Computed values

PBEsol gives the zinc chromium aluminum sulfide ZnCrAlS₄ in Imma a maximum atom-resolved spin moment of 2.727 Bohr magnetons. r2SCAN+D3(BJ) predicts that the cesium strontium magnesium bromide Cs₂SrMgBr₆ in Fm3̄m has a theoretical largest eigenvalue gap in the neighborhood of the Fermi level of 4.856 eV and a theoretical E_LUMO − E_HOMO of 4.856 eV.